lanthanum palladium silicide LaPd₂Si (No. 63)
functional: DFT (r2SCAN)
absorption of a small sphere in water (400 to 700 nm): 22 μm²/μm³
absorption of a small sphere in water (700 to 1350 nm): 7.7 μm²/μm³

LaPtAl₃ intermetallic (No. 62)
functional: DFT (r2SCAN)
absorption of a small sphere in water (400 to 700 nm): 14 μm²/μm³
absorption of a small sphere in water (700 to 1350 nm): 6.0 μm²/μm³